Within r2SCAN meta-GGA, CaGeI₄ (space group P2₁/m, monoclinic) is found to have a highest hole effective mass in any crystal direction of 8.64 m_e, a hole density-of-states effective mass of 5.56 m_e, an energy separation between the highest and second-highest valence bands at the VBM k-point of 0.24 eV, a minimum VB1–VB2 splitting over states near the VBM of 0.03 eV, an in-plane electron effective mass anisotropy ratio (max/min) of 161.3 and a lightest in-plane electron effective mass of 0.26 m_e.
Within r2SCAN meta-GGA, Ag₂ZnSiO₄ (space group Pc, monoclinic) is found to have a highest hole effective mass in any crystal direction of 12.6 m_e, an energy separation between the highest and second-highest valence bands at the VBM k-point of 0.04 eV, a smallest splitting between the lowest and next conduction bands near the conduction band minimum of 3.27 eV and a minimum VB1–VB2 splitting over states near the VBM of 0.00 eV.
Within r2SCAN+rVV10, NbSe2IBr (space group Cm) is found to have a highest hole effective mass in any crystal direction of 4.26 m_e, an energy separation between the highest and second-highest valence bands at the VBM k-point of 0.76 eV, a smallest splitting between the lowest and next conduction bands near the conduction band minimum of 0.52 eV, a minimum VB1–VB2 splitting over states near the VBM of 0.63 eV and an average in-plane mh* of 2.03 m_e.
Zn₄GaPS₄ (space group I4̄, tetragonal) was studied in r2SCAN meta-GGA, where its highest hole effective mass in any crystal direction equals 0.92 m_e, its energy separation between the highest and second-highest valence bands at the VBM k-point equals 0.00 eV, its minimum vertical separation between the two lowest conduction bands near the CBM equals 2.22 eV and its minimum VB1–VB2 splitting over states near the VBM equals 0.00 eV.
Within r2SCAN+rVV10, NaBiS₂ (space group P4/nmm, tetragonal) is found to have a highest hole effective mass in any crystal direction of 2.28 m_e, an energy separation between the highest and second-highest valence bands at the VBM k-point of 0.21 eV, a smallest splitting between the lowest and next conduction bands near the conduction band minimum of 0.00 eV, a minimum VB1–VB2 splitting over states near the VBM of 0.00 eV and an average in-plane electron effective mass of 0.13 m_e.
anti-La2O3-type Mg₃Sb₂ was studied in r2SCAN+rVV10, where its highest hole effective mass in any crystal direction equals 1.08 m_e, its energy separation between the highest and second-highest valence bands at the VBM k-point equals 0.42 eV, its smallest splitting between the lowest and next conduction bands near the conduction band minimum equals 0.97 eV, its minimum VB1–VB2 splitting over states near the VBM equals 0.32 eV, its energy of the lowest opposite-spin conduction state above the conduction band minimum equals 0.00 eV and its magnitude of the exchange splitting of the valence band edge equals 0.00 eV. In the lab, it shows a hole mass of 0.57 m_e (hexagonal, density-of-states).
Within r2SCAN meta-GGA, TeSe₂ (space group C2, monoclinic) is found to have a highest hole effective mass in any crystal direction of 0.69 m_e, a minimum direct VB1–VB2 splitting near the VBM of 1.57 eV and a smallest splitting between the lowest and next conduction bands near the conduction band minimum of 1.46 eV.
KAgO₂ (space group Cmcm, orthorhombic) was studied in r2SCAN meta-GGA, where its highest hole effective mass in any crystal direction equals 11.87 m_e, its energy separation between the highest and second-highest valence bands at the VBM k-point equals 0.06 eV, its smallest splitting between the lowest and next conduction bands near the conduction band minimum equals 0.00 eV, its minimum VB1–VB2 splitting over states near the VBM equals 0.01 eV, its energy of the lowest opposite-spin conduction state above the conduction band minimum equals 0.00 eV and its magnitude of the exchange splitting of the valence band edge equals 0.00 eV.
Within r2SCAN+rVV10, Hg2UO4 (space group P2/m) is found to have a highest hole effective mass in any crystal direction of 7.74 m_e, a hole density-of-states effective mass of 2.78 m_e, an energy separation between the highest and second-highest valence bands at the VBM k-point of 0.71 eV and a minimum VB1–VB2 splitting over states near the VBM of 0.13 eV.
YAl₃C₃ (space group P6₃/mmc, hexagonal) was studied in r2SCAN+rVV10, where its highest hole effective mass in any crystal direction equals 1.04 m_e, its energy separation between the highest and second-highest valence bands at the VBM k-point equals 0.28 eV, its smallest splitting between the lowest and next conduction bands near the conduction band minimum equals 0.16 eV, its minimum VB1–VB2 splitting over states near the VBM equals 0.19 eV, its mean effective mass m* of the heavier charge carrier equals 0.37 m_e and its e–h directional contrast equals 14.6.
Within r2SCAN meta-GGA, ordered InGa₀.₅Al₀.₅O₃ (space group P6̄m2, hexagonal) is found to have a highest hole effective mass in any crystal direction of 4.17 m_e, an energy separation between the highest and second-highest valence bands at the VBM k-point of 0.44 eV, a smallest splitting between the lowest and next conduction bands near the conduction band minimum of 1.81 eV, a minimum VB1–VB2 splitting over states near the VBM of 0.25 eV, an energy of the lowest opposite-spin conduction state above the conduction band minimum of 0.00 eV and a magnitude of the exchange splitting of the valence band edge of 0.00 eV.
Within a calculation of effective masses (r2SCAN on HSE06's structure, without spin-orbit coupling), ordered PbZr₀.₅Ti₀.₅O₃ (space group P4mm, tetragonal) is found to have a highest hole effective mass in any crystal direction of 1.38 m_e, an energy separation between the highest and second-highest valence bands at the VBM k-point of 0.87 eV, a smallest splitting between the lowest and next conduction bands near the conduction band minimum of 0.64 eV and a minimum VB1–VB2 splitting over states near the VBM of 0.63 eV.
Cd₃SnP₂S₂ (space group Pmc2₁, orthorhombic) was studied in r2SCAN+rVV10, where its highest hole effective mass in any crystal direction equals 16.4 m_e, its energy separation between the highest and second-highest valence bands at the VBM k-point equals 0.21 eV, its smallest splitting between the lowest and next conduction bands near the conduction band minimum equals 0.48 eV, its minimum VB1–VB2 splitting over states near the VBM equals 0.16 eV and its mean effective mass m* of the heavier charge carrier equals 0.53 m_e.
Within r2SCAN+rVV10, ZnIn₄SeS₄ (space group R3m, rhombohedral) (remark: or more) is found to have a highest hole effective mass in any crystal direction of 50 m_e.
CuTe₂I (space group P2₁/c, monoclinic) was studied in r2SCAN+rVV10, where its highest hole effective mass in any crystal direction equals 4.44 m_e, its energy separation between the highest and second-highest valence bands at the VBM k-point equals 0.05 eV, its smallest splitting between the lowest and next conduction bands near the conduction band minimum equals 0.05 eV, its minimum VB1–VB2 splitting over states near the VBM equals 0.00 eV and its average in-plane mh* equals 2.45 m_e.
Within r2SCAN+rVV10, BaYAgSe₃ (space group Cmcm, orthorhombic) is found to have a highest hole effective mass in any crystal direction of 1.13 m_e, an energy separation between the highest and second-highest valence bands at the VBM k-point of 0.08 eV, a smallest splitting between the lowest and next conduction bands near the conduction band minimum of 0.31 eV, a minimum VB1–VB2 splitting over states near the VBM of 0.00 eV, an energy of the lowest opposite-spin conduction state above the conduction band minimum of 0.00 eV and a magnitude of the exchange splitting of the valence band edge of 0.00 eV.